r2SCAN+rVV10 run on lutetium oxysulphide (Lu2O2S) [P-3m1], neutral O self-interstitial (O_i), 30-atom cell, chemical potentials of the pure elements finished: formation energy = -0.2 eV
r2SCAN-L run on AuBiCuIn [P3m1], neutral C in an interstitial position (C_i), 36-atom cell, chemical potentials of the pure elements (remark: doubtful: it includes the strain energy of another functional's geometry) finished: formation energy = 3.8 eV
DFT (r2SCAN) run on IrMg3Zn8 [Cm], neutral C in an interstitial position (C_i), 36-atom cell, chemical potentials of the pure elements finished: formation energy = 3.0 eV
r2SCAN+rVV10 run on B2Ti3 [P4/mbm], neutral B vacancy (VB), in the boron-rich limit, using a cell of 30 atoms finished: formation energy = 3.0 eV
DFT (r2SCAN) run on N8Sc7Y [Fm-3m], neutral N vacancy (VN) (next to 5 Sc and 1 Y), 32-atom cell, chemical potentials of the pure elements (remark: doubtful) finished: formation energy = 3.8 eV
DFT (r2SCAN) run on AsSb2Te3Y6 [P-1], neutral Te vacancy (VTe) (site 2 of 2), 36-atom cell, chemical potentials of the pure elements finished: formation energy = 4.1 eV
DFT (PBEsol) run on AuIr2Ta2 [P4/mbm], neutral Ir-on-Ta antisite (IrTa), 30-atom cell, chemical potentials of the pure elements finished: formation energy = 1.1 eV
hybrid DFT (HSE06) run on β-Bi2Rh, neutral Rh vacancy (VRh) (site 2 of 2), in the bismuth-rich limit, using a cell of 24 atoms (remark: doubtful: it includes the strain energy of another functional's geometry) finished: formation energy = 0.6 eV
MACE-MPA-0 (machine-learned potential) run on TaNbCo8Al2 [P3m1], neutral Co-on-Al antisite (next to 3 Al, 12 Co and 1 Nb), 36-atom cell, from the pure elements finished: formation energy = 0.9 eV
PET-OMAD-S (machine-learned potential) run on Al3NP2 [P6_3mc], neutral Al-on-P antisite (AlP) (site 2 of 2), 48-atom cell, chemical potentials of the pure elements finished: formation energy = 3.6 eV
PET-OMat-S (machine-learned potential) run on NiRu2Sc3 [P4/mmm], neutral Sc-on-Ru antisite (ScRu), 24-atom cell, chemical potentials of the pure elements finished: formation energy = 1.6 eV
MACE-MPA-0 (machine-learned potential) run on HfW3N2 [P4mm], neutral W vacancy (site 3 of 3), 24-atom cell, from the pure elements finished: formation energy = -0.5 eV
SevenNet-l3i5 (machine-learned potential) run on Hf3Zr3VBi2 [P31m], neutral V interstitial, 27-atom cell, from the pure elements finished: formation energy = 2.3 eV
MACE-MPA-0 (machine-learned potential) run on ordered In0.125Ga0.75Al0.125Sb [P1], neutral Ga vacancy (VGa) (site 5 of 6), 32-atom cell, chemical potentials of the pure elements finished: formation energy = 1.5 eV
SevenNet-l3i5+D3(BJ) (machine-learned potential) run on beryllium dihydride (BeH2) [I-42d], neutral O in an interstitial position (O_i), 48-atom cell, chemical potentials of the pure elements finished: formation energy = -4.0 eV
DFT (PBEsol) run on Cd3ZnTe4 [Pm], neutral Te vacancy (site 3 of 4), 32-atom cell, from the pure elements finished: formation energy = 2.6 eV